Calculated properties

Crystal; Space group; System; Method; Remark; Result
a shorted capacitor of wurtzite Al0.86B0.14N (0001) between Ta(111) electrodes; -; 8 cation planes thick, ordered alloy with zigzag chains of the rarer cation, bcc Ta strained to fit the film, single domain; RPBE on r²SCAN+rVV10 geometries; "not checked against measurements; an electrode reconstructed; an interface reacted"; out-of-plane E-field in the film (negative if depolarizing) -2.0 MV/cm
ordered Hf0.5Zr0.5O2; Cmmm; rhodium-on-zirconium substitution; r²SCAN with HSE06 band edges; "less sure for a partly filled d or f shell; the host's gap may be too narrow"; "(2+/+) double donor level above the valence band 0.67 eV; (2+/+) double donor level below the conduction band 4.63 eV; (+/0) donor level above the valence band 1.24 eV; (+/0) donor level below the conduction band 4.06 eV; (0/−) acceptor level above the valence band 1.90 eV; (0/−) acceptor level below the conduction band 3.40 eV"
O vacancy near the interface of orthorhombic HfO2(100) on amorphous SiO2; -; 3.0 Å into the orthorhombic HfO2 from interface 1, total charge 0, reaction: among the atoms of the O vacancy + H2, a step that breaks Hf-H and forms Hf-H and Hf-H; r2SCAN; "one path at one site in one model; a more direct path may be much lower; a doubtful saddle; no saddle lies above both ends; not checked against measurements"; reverse barrier 0.58 eV
cubic diamond (C); -; magnesium-aluminum pair (Mg_C–Al_C), charge +1, spin 1, about C3v symmetry, nucleus: Mg with 6 C at 1.99 to 2.25 Å and 1 Al at 2.12 Å, part of the defect, 1.99 Å from the atom with the most spin; DD-PBE0 on HSE06 geometries; the isotropic part lacks core polarization; "isotropic hyperfine constant a(²⁵Mg) 12.4 MHz; ²⁵Mg axial hyperfine parameter b (A∥ = a + 2b) 1.69 MHz"
α-cristobalite SiO2(101) with 4.9 single silanols per nm²; -; "reaction O-ZnMe* + H → O-Zn* + CH4 (ligand's removal by a hydrogen atom; following O-H* + ZnMe2 → O-ZnMe* + CH4; the grafted Zn is bonded to one O of the surface), 1.63 nm² cell"; transition-state theory on HSE06-D3(BJ)//r²SCAN+rVV10; not checked against measurements; "lg(r/s⁻¹) per free surface site, gas → TS, 1 Torr, 100 °C -2.4; lg(r/s⁻¹) per free surface site, gas → TS, 1 Torr, 200 °C -0.9; lg(r/s⁻¹) per free surface site, gas → TS, 1 Torr, 300 °C 0.2; lg(r/s⁻¹) per free surface site, gas → TS, 1 Torr, 400 °C 0.9"
wurtzite AlN; P63mc; Y on Al's site next to Zr on Al's site, in its lowest form at each charge; DD-r²SCAN; not checked against measurements; "(+/0) donor level above the valence band 4.87 eV; d(ET − EV)/dp, +1/0 level 7 meV/GPa; pressure coefficient of the depth of the (+1/0) charge transition level below the conduction band edge 37 meV/GPa"
hcp Ru (11-21)[1-100] symmetrical tilt grain boundary containing Ni; -; substitutional solute on the Ru site, 4.77 atoms nm⁻²; LAK + Landauer transport; "the same calculation in r2SCAN missed its lab check on pure metals' clean boundaries; may not be converged"; "solute-induced increase in specific grain boundary resistance 0.036 fΩ m²; AR 0.434 fΩ m²; mean electron reflection probability 40.6 %; Landauer conductance per unit cross-sectional area 0.9347 ×10¹⁵ S/m²"
reaction Co(CH3CH(CH3)NCHCNCH(CH3)CH3)* → Co* + CH3CH(CH3)NCHCNCH(CH3)CH3* on Co/Si-terminated CoSi(100) precovered with 12.8 Si per nm²; -; simulation cell of 1.56 nm² in the surface plane; optB88-vdW//rev-vdW-DF2; "this method puts whole depositions too far uphill; the surface itself rearranges; the layer rearranges into a higher form than its reference, and a lower one may exist"; reaction energy for separately adsorbed reactants and products -0.06 eV
pristine Al(111); -; "Ga atom (in C4H10Ga; bonded to 2 C, and to 3 Al of the surface) of reacted GaEt3 (split into C4H10Ga (on Al) and C2H5 (on Al)), surface coverage 0.91 nm⁻²"; PBEsol ΔSCF on r²SCAN+rVV10 geometries; "not checked against measurements; other products may be lower"; ΔBE Ga 2p3/2 + φ (ref. Ga bonded to 3 C in gaseous GaEt3, φ of the adsorbate-free surface) -2.46 eV
gaseous W(iPr)Cl5; -; name: pentachloro(isopropyl)tungsten; G0W0@ωB97X-D3(BJ)//ωB97X-D3(BJ); not checked against measurements; "IE of occupied level 1, numbered from the top with degenerate levels merged 9.8 eV; IE of occupied level 2, numbered from the top with degenerate levels merged 10.7 eV; IE of occupied level 3, numbered from the top with degenerate levels merged 11.3 eV; IE of occupied level 4, numbered from the top with degenerate levels merged 11.5 eV; IE of occupied level 5, numbered from the top with degenerate levels merged 12.0 eV; IE of occupied level 6, numbered from the top with degenerate levels merged 12.5 eV"
thermal ALD of NiAl on Al-terminated NiAl(100) from Ni(dmap)2, then AlCl3, then H2; -; doses: 10 Pa for 2 s then 100 Pa for 10 s then 100 Pa for 10 s, with 5 s purges, dmap: 1-dimethylamino-2-propoxide; a mean-field microkinetic model on r²SCAN+rVV10//rev-vdW-DF2 (worse than guessing on published processes); "this model missed its lab check; growth from the precursor alone may be false; the precursor already loosens a ligand as it lands; the model has no sink for the precursor's carbon, so any that stays limits growth; saturation is unsure, as dense layers rebuild the surface; unlimited, CVD-like growth from an endless supply of gas, off the film's composition, with solid C favoured; not yet steady"; "net Al deposition per ALD cycle at 100 °C 0.00 atoms/nm²; net Ni deposition per ALD cycle at 100 °C 8.5 atoms/nm²; net Al deposition per ALD cycle at 300 °C 0.34 atoms/nm²; net Ni deposition per ALD cycle at 300 °C 55000 atoms/nm²"
GeTe; R3m; polar rhombohedral structure, in compression along [2-1-10], other stresses relaxed; r2SCAN; -; "transverse strain along [01-10] at 0.8% compressive strain 0.2 %; transverse strain along [01-10] at 2% compressive strain 0.7 %; transverse strain along [01-10] at 4% compressive strain 1.6 %; transverse strain along [01-10] at 6% compressive strain 4.1 %; transverse strain along [01-10] at 8% compressive strain 6.1 %; transverse strain along [01-10] at 10% compressive strain 7.2 %"
hexagonal La2O3; P-3m1; Si on La's site next to a vacancy of O, charge +1, at a 4-fold site of O, C1 but nearly Cs symmetry, local vibrational mode: the highest of 3; HSE06 at r²SCAN's lattice; its lab check passed, but had no case like this; vibrational frequency in the harmonic approximation 707 1/cm
ScAl; Pm-3m; dissolved Pt, rich limits set by the pure elements or spontaneous vacancies, ignoring other compounds; RPBE on r²SCAN geometries; "the same calculation in r2SCAN missed its lab check; this route is in doubt"; "equilibrium activation energy Q for diffusion via Al vacancies in the Sc-rich limit, measured from its lowest-energy site 2.55 eV; activation energy for Al-vacancy-mediated diffusion at equilibrium under Al-rich conditions, referenced to the most stable site 3.76 eV"
amorphous In-Zn oxide (In:Zn = 1:5); -; "In atom (bonded to 5 O; 3.15 Å from the defect) at interstitial H (charge -1; as H on metal; nearest metals Zn at 1.6 Å, In at 1.9 Å, Zn at 2.2 Å, Zn at 3.1 Å and In at 3.2 Å)"; HSE06 on r²SCAN geometries; "such values missed their lab check, which had only other elements; a learned potential made the glass; usually not the lowest form at this charge; includes a lasting rearrangement of the glass"; ¹¹⁵In quadrupolar coupling constant C_Q -180 MHz
amorphous indium gallium zinc oxide with an atomic ratio of In:Ga:Zn = 5:1:6; -; "O atom (bonded to 1 In, 1 Ga and 1 Zn; 2.81 Å from the defect) at an O vacancy holding two H (charge 0; as two H on metals; the missing O was bonded to 4 Zn; nearest metals Zn at 1.9 Å, Zn at 1.9 Å, Zn at 1.9 Å, Zn at 2.2 Å and Ga at 3.5 Å)"; r2SCAN; "such values missed their lab check; a learned potential made the glass"; "¹⁷O C_Q 5.02 MHz; EFG asymmetry parameter η 0.22"